Simulation summary

[r²SCAN] TlLa5S8 [I-4]: hole mass (in the ab plane) = 0.75 m_e, hole mass (along c) = 2.1 m_e
[r²SCAN] W3Mn [Pm-3n]: mean Bader basin volume (W) = 16.4 Å³, mean Bader basin volume (Mn) = 11.4 Å³
[r²SCAN] Zr3SnB [Cmcm, #63]: mean Bader basin volume (Zr) = 16.7 Å³, mean Bader basin volume (Sn) = 31.5 Å³, mean Bader basin volume (B) = 17.7 Å³
[r²SCAN] Nb2Cr3B4 [P2_1/c, #14]: reflectance (450 nm) = 48 %, reflectance (550 nm) = 50 %, reflectance (633 nm) = 52 %, reflectance (650 nm) = 53 %
[r²SCAN] MgZr2Ru5B2 [P4/mbm, #127]: volume = 13.6 Å³/atom
[r²SCAN] Mg2In5Ga2 [P-1]: electrons per atom (filled shells, Ga 4p) = 2.4, band centre from the Fermi level (filled shells, Ga 4p) = -3.14 eV
[r²SCAN] LiGdCr2O8 [I-4m2, #119]: quadrupole coupling size (Gd) = 203 MHz, highest NQR line (Gd) = 102 MHz
[r²SCAN] Y12Si5S28 [P1, #1]: electron mass (at 8° from [1−1−1]) = 1.4 m_e, electron mass (at 20° from [11−1]) = 1.9 m_e, electron mass (at 9° from [1−11]) = 4.6 m_e